Ca3TaN3 (Cmcm); MACE-MPA-0 (machine-learned potential); enthalpy of formation -1.09 eV atom⁻¹